At the r²SCAN level, Pu2ZnSi3 [Fmmm] shows a volume of 19.6 Å³ per atom. At the r²SCAN level, MnCu8Zn6 [R-3] shows a plasma frequency of 5.99 eV, a rms Fermi velocity of 7.80 ×10⁵ m/s, a resistivity times mean free path of 11.3 ×10⁻¹⁶ Ω m², a lowest plasma frequency of 5.52 eV, a highest plasma frequency of 6.21 eV and a resistivity times mean free path along best axis of 10.6 ×10⁻¹⁶ Ω m². At the r2SCAN+U level, Li$_2$MoOF$_5$ [Cm, monoclinic] shows a quadrupole coupling size (Mo) of 0.844 MHz, a highest NQR line (Mo) of 0.231 MHz, a field gradient Vzz (O) of -3.90 ×10²¹ V/m², a field gradient's asymmetry (O) of 0.07, a quadrupole coupling size (O) of 2.41 MHz and a highest NQR line (O) of 0.724 MHz. According to r2SCAN+rVV10, Cs$_3$Ta$_2$AsS$_{11}$ [P2$_1$/c, monoclinic] has an electrons per atom (filled shells, Cs 5p) of 6.0, a band centre from the valence band top (filled shells, Cs 5p) of -7.67 eV, an electrons per atom (filled shells, Ta 5d) of 3.7, an electrons per atom (filled shells, As 4s) of 1.7, a band centre from the valence band top (filled shells, As 4s) of -10.54 eV and an electrons per atom (filled shells, As 4p) of 2.8. At the r²SCAN level, Sc$_3$Zn$_9$Al$_2$ [Immm, orthorhombic] shows a mean Bader charge (Sc) of 1.54 e, a mean Bader charge (Zn) of -0.68 e and a mean Bader charge (Al) of 0.76 e. At the r²SCAN level, AgZrO(PO$_4$) [C2/c, monoclinic] shows a gap slope with pressure of -8.3 meV/GPa, a computed gap slope with log volume of 0.68 eV, a computed least direct gap slope with log volume of 0.77 eV and a hydrostatic bulk modulus of 82.0 GPa. At the r²SCAN level, Ti2TaPd [P4/mmm] shows a colour CIELAB (L*) of 81, a colour CIELAB (a*) of 1, a colour CIELAB (b*) of 9 and a colour CIELAB (C*) of 9. According to r2SCAN+rVV10, SrCaPbBr$_6$ [P4$_2$nm, tetragonal] has a field gradient Vzz (Sr) of 1.62 ×10²¹ V/m², a field gradient's asymmetry (Sr) of 0.81, a quadrupole coupling size (Sr) of 12.0 MHz, a highest NQR line (Sr) of 1.89 MHz, a field gradient Vzz (Ca) of -0.64 ×10²¹ V/m² and a field gradient's asymmetry (Ca) of 0.37.